Computed values

When YScSi2O7 in C2 (+2% uniaxial strain along [100], other dimensions held) is calculated with PBEsol, the ε(0) is 11.
We ran PBEsol on MgCdZnO<sub>3</sub> in Cm (remark: doubtful) and found that its ε(0) is 9.
We ran r2SCAN on GeSi<sub>5</sub>N<sub>8</sub> in Pm and found that its ε(0) is 8.
When Mg<sub>2</sub>SnS<sub>3</sub> in Immm is calculated with PBEsol (remark: doubtful), the ε(0) is 46.